| Compound | Case | Theory | Remark | Result |
|---|---|---|---|---|
| amorphous InGaZnO₄ (a-InGaZnO₄) | O atom (bonded to 2 Ga and 1 Zn; 3.06 Å from the defect) at interstitial H (charge -1; as H on metal; nearest metals Zn at 1.7 Å, Zn at 1.7 Å, In at 2.6 Å, Ga at 3.3 Å and Zn at 3.3 Å) | LAK on r2SCAN geometries | such values missed their lab check; a learned potential made the glass; usually not the lowest form at this charge | ¹⁷O quadrupolar coupling constant C_Q 4.64 MHz |
| Zr(MeCp)2Me(OMe) adsorbed on α-cristobalite SiO2(101) with 4.9 single silanols per nm² | molecularly adsorbed at 0.61 per nm² | r2SCAN+rVV10 | - | minimum H-bond length, surface O-H···O (H···acceptor distance) 1.56 Å; largest Δr(Zr–O) upon adsorption 0.080 Å; largest Δr(Zr–C) upon adsorption -0.045 Å; largest Δr(C–O) upon adsorption 0.027 Å |
| CH₃CH₂C(ads) on Ru(0001) | - | RPBE//rev-vdW-DF2 | the same calculation in rev-vdW-DF2 missed its lab check | formation energy relative to CH₄(g) and H₂(g) 2.33 eV |